First-principles data

PBEsol run on monoclinic AgBi2S3Br (010) (P21/m), 6.0 Å film finished: average nearest-neighbor distance = 2.546 Å, distance between the top and bottom atomic planes of the slab = 7.245 Å, shortest nearest-neighbor distance = 2.355 Å
PBE run on Rh2CoCu3Ni2 (Fmm2) finished: net magnetic moment μ = 0.47 μB per atom
PBEsol run on orthorhombic molybdenum hemicarbide (001), 7.8 Å film finished: surface energy σ = 3.59 J/m2
PET-OMat-S (machine-learned potential) run on tetragonal LiCoAs (P4/nmm), neutral arsenic antisite on the lithium site (As_{Li}), 24-atom cell, from the pure elements finished: E_f = 1.63 eV
HSE06@PBE run on orthorhombic ordered Si0.5Ge0.5 (100) (Pmna), 4.0 Å film, hydrogen-capped finished: calculated band gap Eg = 2.71 eV; vs measured: Si0.5Ge0.5 (alloy, amorphous): optical gap = 1.43 eV (film, hydrogenated a-Si,Ge:H, about 50 at.% Ge, magnetron sputtered, Tauc plot)
HSEsol run on InAlAsSb (R3m), (11-20) surface, 6.5 Å film finished: ionization potential (IP) = 5.37 eV
PBE run on hexagonal ordered Ge0.75Si0.25 (10-10) (P63mc), 3.4 Å film, hydrogen-capped finished: electron affinity χ = 3.15 eV
LDA run on rutile GeO2 (P42/mnm), neutral H interstitial, 24-atom cell, Ge-rich (remark: doubtful: it includes the strain energy of another functional's geometry) finished: E_f = 1.26 eV
PBEsol run on rhombohedral InGaNAs (11-20) (R3m), 3.6 Å film finished: ionization potential (IP) = 5.25 eV
PBEsol run on monoclinic CaCd2C3N6 (010) (C2/m), 10.7 Å film finished: surface energy σ = 0.46 J/m2
r²SCAN run on rhombohedral tetraindium tritelluride (In4Te3) (R-3m) (remark: doubtful) finished: N(E) within ~0.4 eV of EF = 0.426 states/eV per atom
PBEsol run on scheelite hafnium germanate, aluminum replacing germanium (Al_{Ge}), 1 in 4 finished: total spin magnetic moment of the cell = 1 Bohr magnetons, maximum local spin moment = 0.100 Bohr magnetons
PBEsol run on cubic carbon (C) (Fd-3m) finished: calculated band gap Eg = 4.03 eV; vs measured: band gap = 5.5 eV (diamond, 300 K)
PBE run on monoclinic ScInSi2O7 (C2) finished: hole conductivity effective mass (directional harmonic mean) = 2.304 m₀
PW91 run on t-zirconium(IV) oxide finished: calculated minimum vertical band gap = 4.098 eV; vs measured: ZrO2 (tetragonal, P42/nmc): smallest direct gap = 5.87 eV (film, nanostructure, 5 nm layers in Al2O3 nanolaminate, Al2O3 absorption subtracted, optical transmission and reflection)
PET-MAD-S 1.6 (machine-learned potential) run on Ga2Al2SbAs3 (Fmm2) finished: average volume per atom = 24.3 A^3/atom